Computed values

r²SCAN gives PtNiW (space group C2/c) a ρλ product of 12.1 10⁻¹⁶ Ω m², a best-axis ρλ product of 7.3 10⁻¹⁶ Ω m², a highest ρλ among the transport axes of 29.8 10⁻¹⁶ Ω m² and a spin polarization P of the electric current (P < 0 for minority spin) of 0.00 %.
r²SCAN predicts that La3Ge5 (space group P-62m) has a ρλ product of 28.0 10⁻¹⁶ Ω m², a best-axis ρλ product of 20.4 10⁻¹⁶ Ω m², a highest ρλ among the transport axes of 34.5 10⁻¹⁶ Ω m² and a spin polarization P of the electric current (P < 0 for minority spin) of 0.00 %.